Calculated properties

* RhIrTi4(110) slab (space group P4/mmm, tetragonal), 8.6 Å film: HSE work function φ 4.25 eV
* VLaN2(10-10) slab (space group P3_121, trigonal), 16.0 Å film: HSE12s (remark: doubtful) work function φ 2.93 eV
* V2TiSe6, atomically thin sheet: DFT-LDA work function φ 5.55 eV
* ZnNi3Sc2(10-10) slab (space group P6_3/mmc, hexagonal), 8.6 Å film: optB88-vdW work function φ 2.94 eV